HSEsol gives a (001) surface slab of Zr$_{3}$As$_{2}$ (about 10 Å thick, with Hf for the outermost Zr) an average DOS within approximately ±0.2 eV of the Fermi level of 0.461 states/eV per atom.
r2SCAN+rVV10 gives Ti$_{5}$Co$_{6}$Ni (No. 71) an average DOS within approximately ±0.4 eV of the Fermi level of 0.730 states/eV per atom.
BLYP predicts that the (100) surface of Ba2YO3F (P4/nmm) (4.3 Å film) has a surface energy σ of 0.58 J/m2.
rev-vdW-DF2 predicts that SrLaCoH$_{6}$ (No. 216) (remark: doubtful) has a maximum atom-resolved spin moment of 0.524 μB.
mBEEF predicts that the Sn$_{2}$Si$_{3}$C$_{4}$Ge (010) surface (No. 44) (6.9 Å film) has an average DOS within approximately ±0.2 eV of the Fermi level of 0.175 states/eV per atom.
PBEsol predicts that CaZrNbVO$_{8}$ (No. 119) has a G$_{H}$ of 46.63 GPa, a modulus of elasticity (Hill average) of 126.2 GPa, a C$_{11}$ of 242.2 GPa, a C$_{12}$ of 75.81 GPa, a C$_{13}$ of 93.36 GPa and a C$_{33}$ of 294.4 GPa.
PET-OMAD-S (machine-learned potential) gives the WO$_{2}$ (110) surface (No. 225) (6.9 Å film) a surface energy σ of 1.66 J/m2.
r2SCAN+rVV10 gives a nanosheet of ordered WSe$_{0.5}$Te$_{1.5}$ (remark: doubtful) an E$_{vac}$ − E$_{VBM}$ of 4.83 eV.
PBEsol gives MgAgCu$_{2}$ (No. 139) a lowest zone-centre optic mode frequency (negative when imaginary) of 133.9 1/cm.
optB88-vdW gives Ti incorporated on the Sn sublattice in CoSn$_{2}$ (No. 140) (1 in 16) (remark: doubtful: it includes the strain energy of another functional's geometry) a ΔE$_{sub}$ of -0.81 eV.
PBEsol+D3(BJ) predicts that Ga$_{3}$AlNP$_{3}$ (No. 156) has a calculated HOMO-LUMO gap of 0.000 eV.
r2SCAN+D3(BJ) predicts that a nanosheet of PdSnSe$_{3}$ (No. 11) (1 layer) has an energy of cleavage of 0.39 J/m2.
PBEsol gives Mg$_{3}$In (No. 194) an average DOS within approximately ±0.4 eV of the Fermi level of 0.423 states/eV per atom.
LDA gives AgBrCl (No. 11) a calculated band gap E$_{g}$ of 0.00 eV.
LDA gives a neutral Cd vacancy in stannite Cu$_{2}$CdGeS$_{4}$ (32-atom cell, from the pure elements) (remark: doubtful: it includes the strain energy of another functional's geometry) a defect formation enthalpy ΔH$_{f}$ of 2.37 eV.
PBEsol gives the (111) surface of Mg6In2N (Fm-3m) (20.4 Å film) a surface energy σ of 0.66 J/m2.